First-principles data

compound	space group	system	functional	remark	result
a-InGaZnO<sub>4</sub> cooled at a rate of 3 × 10¹² K/s	-	Ga atom (neighbours O at 1.87, 1.91, 1.92 and 1.99 Å; H at 1.80 Å; nearest metal Zn at 2.84 Å; 1.8 Å from the defect) at interstitial H (charge -1; as H on metal; nearest metals Ga at 1.8 Å, In at 1.9 Å, Ga at 2.6 Å, In at 2.8 Å and Zn at 3.5 Å)	r²SCAN	not checked against measurements; a learned potential made the glass; usually not the lowest form at this charge; includes a lasting rearrangement of the glass; without the cell's charged background, about 0.2 eV higher per unit of positive charge; with the core hole its sign may differ	initial-state Ga 1s core-level shift (CLS) from the mean Ga binding energy in the defect-free film 0.05 eV; change in the atom's initial-state Ga 1s binding energy on introducing the defect 0.14 eV
amorphous In<sub>2</sub>O<sub>3</sub>	-	In atom (neighbours O at 2.08, 2.08, 2.12, 2.18 and 2.18 Å; nearest metal In at 3.24 Å; 2.55 Å from the defect) at interstitial H (charge +1; as a hydroxyl; nearest metals In at 2.5 Å, In at 2.6 Å, In at 2.7 Å, In at 2.8 Å and In at 3.0 Å)	LAK ΔSCF on r2SCAN geometries	not checked against measurements; a learned potential made the glass; without the cell's charged background, about 0.2 eV higher per unit of positive charge	In 3d BE shift vs. mean In BE of the defect-free film 0.29 eV
a Zn vacancy with added H near the interface of amorphous HfO2 on amorphous InGaZn4O7	-	2.2 Å into the amorphous InGaZn4O7 from interface 1	HSE	one site in one model; the defect moves or rebonds away from this site; includes a wider rearrangement of the stack; the passivant doesn't stay bonded at the defect; not checked against measurements	H binding energy relative to interstitial H 5.8 Å into a-InGaZn<sub>4</sub>O<sub>7</sub>, positive if bound, E<sub>F</sub> at the VBM of a-InGaZn<sub>4</sub>O<sub>7</sub> 0.43 eV; binding energy (positive if bound) relative to interstitial H 5.8 Å into the amorphous InGaZn<sub>4</sub>O<sub>7</sub>, Fermi level at mid-gap of amorphous InGaZn<sub>4</sub>O<sub>7</sub> 0.70 eV
hydroxylated α-Al<sub>2</sub>O<sub>3</sub>(0001) (15.3 bridging OH/nm²)	-	band of the bend of OH bonded to two Al (mixed with the rock of CH3 bonded to Si; the lower in wavenumber of 2 such; 6 modes per cell) at the reacting site before the step O-SiMe3* + TiCl4 → O-TiCl3* + SiMe3Cl (earlier: SiMe3(NMe2) binds at O-H and loses NMe2 as HNMe2), 1.4 nm² supercell	r2SCAN+rVV10	not checked against measurements	IR intensity per cell from the dynamic dipole normal to the surface 65 km/mol
gallium arsenide	F-43m	Sb substituting for As at the Ga core of a 90° Shockley partial, Burgers vector 1/6⟨112⟩, line along ⟨110⟩, glide plane (111), core structure: glide set, with the double-period reconstruction, one defect per 16.0 Å of line	r²SCAN	-	distance between antimony and its closest atom in the bulk, charge 0 2.59 Å; q_Löwdin(Sb), bulk, defect charge 0 0.22 e; relaxation volume Ω<sub>rel</sub> in the bulk for charge state 0 11.3 Å^3
Si vacancy with added H near the interface of nitrided SiO2 on 4H-SiC(11-20)	-	2.2 Å from interface 1, 4H-SiC side	HSE	one site in one model; the defect moves or rebonds away from this site; includes a wider rearrangement of the stack; not checked against measurements	E<sub>b</sub> (positive = bound) vs. H_i at 6.8 Å depth in 4H-SiC, E<sub>F</sub> = (E<sub>V</sub> + E<sub>C</sub>)/2 of 4H-SiC 3.30 eV
Ir(111)-(2×2)-O (θ = 1/4, fcc sites)	-	surface Ir atom (bonded to 9 Ir, and to N of the adsorbate; 1.1 Å below the adsorbate-free surface's top heavy atom) beside reacted SiH3(NEt2) (split into C4H11NSi (on Ir and O), OH (with O from the slab, with no bond to the surface) and H (on Ir)), θ = 0.98 nm⁻²	r2SCAN ΔSCF on r2SCAN+rVV10 geometries	its lab check passed, but had no case like this; other products may be lower	Ir 4f7/2 BE (vs. E<sub>F</sub>, one-point calibration to experiment) 60.71 eV; Ir 4f7/2 binding energy shift relative to the substrate peak -0.10 eV; ΔBE_initial(Ir 4f7/2) vs. substrate peak -0.15 eV; screening component of the substrate-referenced iridium 4f7/2 binding-energy shift 0.05 eV
gallium nitride	-	Ni<sub>Ga</sub> defect, defect conc. 1E20/cm3, q = -1, 2 unpaired e⁻, excl. free-carrier scattering	HSE06 (partly with r2SCAN force constants) + T-matrix and Boltzmann transport	the same calculation in r2SCAN missed its lab check on dopants that give free carriers; the defect's scattering is probably a little low; leaves out scattering by the defect's spin or reorientation; from a small supercell, whose images affect the defect strongly	phonon thermal conductivity normal to the c-axis at 300 K 127 W/m-K; lattice thermal conductivity along the c axis at 300 K 136 W/m-K
ZnO(0001) (wurtzite, hydroxylated, 5.6 bridging OH/nm²)	-	surface Zn atom (bonded to 4 O; 1.3 Å below the adsorbate-free surface's top heavy atom; one of 3 alike) beside the adsorbed product of the step O-H* + InEt3 → O-InEt2* + C2H6, θ = 0.92 nm⁻²	r2SCAN ΔSCF on r2SCAN+rVV10 geometries	its lab check passed, but had no case like this; the slab has an unscreened polarization field; the product may have lower forms	screening component of the substrate-referenced zinc 2p3/2 binding-energy shift 0.19 eV
borosilicate glass with an atomic ratio B:Si = 4:15 (modeled as Si<sub>30</sub>B<sub>8</sub>O<sub>72</sub>)	-	reaction Si-O + HCl → Si-Cl + H-O of one molecule with one Si-O bond, for the bond with the lowest-lying transition state identified	r2SCAN+rVV10	barely checked against measurements; the glass is a bond-switching model; probably about 0.2 eV too low, to judge by coupled cluster on molecules	activation energy relative to the molecule's lowest-energy state next to the bond 1.09 eV
Ge(100)-2×1 surface saturated with H–Ge–Ge–OH dimers, all oriented the same way within a row	-	O atom (in HO4Ru; bonded to H and Ru; accepting an H bond from O) of reacted RuO4 (turned into HO4Ru (with H from the slab, on Ge)), θ = 0.78 nm⁻²	HSE06 ΔSCF on r2SCAN+rVV10 geometries	not checked against measurements; other products may be lower	O 1s binding energy minus that of O bonded to Ru in gaseous RuO<sub>4</sub> -3.61 eV
calcium fluoride	Fm-3m	V<sub>Ca</sub> defect, total magnetic moment 1 μB for q = -1 and 0 μB for q = -2	HSE	such energies were too low in their lab check	vertical emission energy for radiative electron capture at charge state -1 3.94 eV; vertical defect-to-conduction-band transition energy, initial charge -2 9.02 eV; classical (Franck-Condon) emission energy for radiative hole capture at charge -2 0.43 eV; vertical excitation energy from the VBM to the defect level, initial charge state -1 5.50 eV
4H-silicon carbide	-	Mg incorporated on the Si sublattice paired with vanadium incorporated on the Si sublattice, ground-state structure at each charge state q	HSE	not checked against measurements	change in defect formation energy at -1.5% volumetric strain under hydrostatic deformation, charge state 0 204 meV; change in defect formation energy at +1.5% volumetric strain under hydrostatic deformation, charge state 0 -202 meV; strain-induced shift in formation energy under -2% in-plane biaxial strain on (001), charge state q = 0 461 meV; strain-induced shift in formation energy under +2% in-plane biaxial strain on (001), charge state q = 0 -532 meV; change in defect formation energy at -1% strain under uniaxial stress along [100] for charge state 0, most favorable orientation 57 meV; change in defect formation energy at +1% strain under uniaxial stress along [100] for charge state 0, most favorable orientation -159 meV
dimolybdenum carbide	Pbcn	Si<sub>C</sub> defect, rich limits from the elemental reference phases or the onset of spontaneous vacancy formation, neglecting secondary compound phases	optB86b-vdW on r2SCAN geometries	not checked against measurements	defect formation energy of dissolved Si, Mo-rich chemical potentials, bulk Si reference 2.66 eV; defect formation energy of dissolved Si, C-rich chemical potentials, bulk Si reference 3.22 eV
hafnium silicate	I4<sub>1</sub>/amd	P<sub>Si</sub>-V<sub>O</sub> complex, charge -3, C1 symmetry, atom: the defect's P, with 1 O and 1 Hf as neighbours	r²SCAN	-	O–P–Hf bond angle 139 °
amorphous In-Ga mixed oxide with a molar In-to-Ga ratio of 1:1	-	O atom (bonded to 2 In and 1 Ga; 2.47 Å from the defect) at an O vacancy (charge 0; the missing O was bonded to 3 Ga; nearest metals Ga at 1.5 Å, Ga at 1.6 Å, Ga at 2.4 Å, In at 3.4 Å and Ga at 3.4 Å)	r²SCAN	not checked against measurements; a learned potential made the glass; with the core hole its sign may differ	initial-state O 1s core-level shift (CLS) from the mean O binding energy in the defect-free film -0.14 eV; change in the atom's initial-state O 1s binding energy on introducing the defect 0.22 eV
chlorine-passivated Si<sub>0.5</sub>Ge<sub>0.5</sub>(100)-2×1 surface (one Cl on each dimer atom)	-	C atom (in C2H5Zn; bonded to 3 H and C) of reacted ZnEt2 (split into C2H5ClZn (with Cl from the slab, on Cl) and C2H5 (on Ge)), θ = 0.82 nm⁻²	r2SCAN ΔSCF on r2SCAN+rVV10 geometries	not checked against measurements; one random arrangement of the alloy; other products may be lower	ΔE<sub>B</sub>(C 1s) versus C bonded to 3 H and C in ZnEt2 vapour -0.44 eV; initial-state part of the C 1s shift (relative to C bonded to 3 H and C in gaseous ZnEt2) 0.78 eV; core-hole screening (final-state) term of the C 1s binding energy shift w.r.t. C with 3 H and one C neighbors in gas-phase DEZ -1.22 eV
tetragonal PbTiO3	P4mm	Be on Ti's site	HSE	a further charge may be stable	maximum stable charge state 0.00 e; q<sub>min</sub> (lowest stable charge state) -2 e
titanium dioxide	P4<sub>2</sub>/mnm	rutile structure, uniaxial tensile stress along [100]	r²SCAN	past the first instability in r2SCAN	stored elastic energy at 17.5% elongation 152.8 meV per atom; stored elastic energy at 20% elongation 194.8 meV per atom; stored elastic energy at 22.5% elongation 239.3 meV per atom; stored elastic energy at 25% elongation 285.4 meV per atom; stored elastic energy at 27.5% elongation 332.4 meV per atom; stored elastic energy at 30% elongation 379.3 meV per atom
rhombohedral LaAlO3	R-3c	N on O's site next to a vacancy of La, in its lowest form at each charge	HSE	rough, as the host's stress is far from linear; the supercell may bias an open shell's anisotropy; it may have changed its form; not checked against measurements	formation energy at -2% (001) biaxial strain relative to the unstrained crystal, charge state -3, Fermi level at the valence band maximum 21 meV
m-hafnium oxide	-	Sr<sub>Hf</sub>-Li<sub>i</sub> complex, total spin moment of 1 μB in the 0 charge state and 0 μB in the -1 charge state, with a metastable structure in the -1 charge state	DD-r2SCAN	one charge is never the lowest (negative U)	(−1/0) level relative to the valence band maximum 1.43 eV; (−1/0) level's depth below the conduction band minimum 5.15 eV
shorted MIM capacitor with a wurtzite Al<sub>0.75</sub>Y<sub>0.25</sub>N(0001) dielectric and Mo(110) electrodes	-	8 cation planes thick, ordered alloy with zigzag chains of the minority cation, bcc Mo strained to the film, single domain	r2SCAN+rVV10	the same calculation in HSE06 missed its lab check; the electrode is strained by up to 5.1%; an interface reacted	Schottky barrier for electrons Φ<sub>Bn</sub> (P away from the contact) 0.86 eV; electron barrier height for polarization directed toward the interface 1.59 eV; Φ<sub>p</sub> (P pointing away from the interface) 2.44 eV; Schottky barrier for holes Φ<sub>Bp</sub> (P toward the contact) 1.70 eV
molybdenum disulfide	-	knocked-on sulfur atom, 2H, bonded to 3 Mo, 150 atoms at 0 K, r2SCAN+rVV10 lattice, kick [-0.11 -0.89 1 -0.55], 104° off bond, 1.1 Å impact parameter with the S atom 4.7 Å ahead, one run after a 14.3 eV kick	r2SCAN molecular dynamics	-	PKA displacement at t = 3.65 fs 0.34 Å; PKA displacement at t = 6.15 fs 0.56 Å; PKA displacement at t = 8.73 fs 0.78 Å; PKA displacement at t = 12.81 fs 1.12 Å; PKA displacement at t = 18.71 fs 1.56 Å; PKA displacement at t = 26.84 fs 2.12 Å
O vacancy with added SH near the a-SiO<sub>2</sub>/a-InGaZnO<sub>4</sub> interface	-	a-InGaZnO<sub>4</sub> side of interface 1, d = 0.8 Å	HISS	one site in one model; the passivant doesn't stay bonded at the defect; includes a wider rearrangement of the stack; an unsure charge correction; the same calculation in HSE06 missed its lab check	ε(+6/+5) − E<sub>VBM</sub>, a-InGaZnO<sub>4</sub> 1.66 eV; ε(+5/+1) − E<sub>VBM</sub>, a-InGaZnO<sub>4</sub> 2.36 eV